1. Co4Pd4Zn [I4/mmm]: r²SCAN ρ 10.19 g/cm3, energy relative to competing phases 112 meV per atom, atomisation energy per atom 4.14 eV per atom, N(E_F) 0.66 per eV per atom
2. rock-salt manganous oxide [No. 225]: r²SCAN+U rigidity modulus 68 GPa, tensile modulus 179 GPa [expt.: shear modulus 68.3 GPa (300 K, isotropic average), Young's modulus 173 GPa (cubic, 293 K, polycrystal average from single-crystal data)]
3. strontium triarsenide [No. 12], start: HSE06: G0W0 from HSE06 with spin-orbit coupling G₀W₀ margin of the topological class 0.12 eV, E_inv (G0W0, negative for inverted bands) -0.12 eV, lasting inversion energy E_inv at the G_0W_0 level -0.12 eV
4. Th-Mn-In compound Th2Mn2In [No. 65]: r²SCAN K_0 63 GPa